Q: What does PBE give for Ni3P4 (C2/m)?
A: The ρ is 5.45 g/cm3, the E_hull (compound itself excluded from the hull) is 87 meV/atom, the cohesive energy is 4.39 eV atom⁻¹ and the electronic DOS g(EF) is 0.35 per eV per atom.

Task: estimate the r2SCAN result for MgO5V4 (I4/mmm).
Answer: maximum local magnetic moment 2.12 μB, volume magnetization μ0M 0.00 T and magnetic energy difference ΔE = E_other − EFM (lowest-energy other order) -380 meV per magnetic atom

Q: What does PBE give for CLuSTa (R3m)?
A: The ΔHf is -1.06 eV atom⁻¹.

Task: estimate the DD-r2SCANH with spin-orbit coupling result for LuF3 (R-3).
Answer: calculated VBM–CBM gap 12.66 eV

Task: estimate the r2SCAN result for AlHf2 (I4/mcm).
Answer: ΔHf -0.31 eV atom⁻¹

Task: estimate the r2SCAN result for BaPb2Pd2 (C2/m).
Answer: ΔHf -0.61 eV atom⁻¹

Task: estimate the r2SCAN result for O2PtZn (P4_2/mmc).
Answer: magnetization M 0.00 μB/atom

Q: What does PBEsol give for GeMn4S8 (F-43m)?
A: The ΔHf is -0.59 eV atom⁻¹.

Q: What does PBE give for Sr2CoH5 (I4mm)?
A: The calculated VBM–CBM gap is 0.36 eV.

Task: estimate the r2SCAN+U result for CoFe4GaO8 (R3m).
Answer: ρ 5.28 g/cm3 and E_hull (compound itself excluded from the hull) 18 meV/atom

Q: What does r2SCAN give for CoMn3 (Immm)?
A: The average volume per atom is 12.9 Å³ per atom.

Task: estimate the r2SCAN result for Ir2P3RhTh3 (I4_1md).
Answer: ρ 11.78 g/cm3, E_hull (compound itself excluded from the hull) 1 meV/atom, cohesive energy 6.71 eV atom⁻¹ and electronic DOS g(EF) 0.53 per eV per atom